Q: What does DFT-r2SCAN give for ZrV2B6 (P6/mmm)?
A: The reflectance (450 nm) is 45 %, the reflectance (550 nm) is 48 %, the reflectance (633 nm) is 52 % and the reflectance (650 nm) is 53 %.

Q: What does r2SCAN+U shifted to the HSE06 gap give for triclinic AgV2(P2O7)2 (P-1)?
A: The refractive index at long wavelengths is 1.92, the electronic permittivity is 3.70, the refractive index at 589 nm is 1.51, the birefringence at long wavelengths is 0.285, the birefringence at 589 nm is 1.025 and the onset of direct absorption at 1 per μm is 1.59 eV.

Task: estimate the DFT-r2SCAN result for orthorhombic SrMgPtZn2 (Imm2).
Answer: unscreened plasma energy of free electrons 5.17 eV, least unscreened plasma energy over polarisations 4.71 eV, lowest plasmon 10.40 eV, plasmonic quality −ε1/ε2 at 633 nm 1.2, sunlight absorbed by an opaque piece 28 % and daylight through a 10 nm film 38 %

Task: estimate the DFT-HSE06 result for trigonal AuSbTe (P3m1).
Answer: calculated band gap with spin-orbit coupling 0.00 eV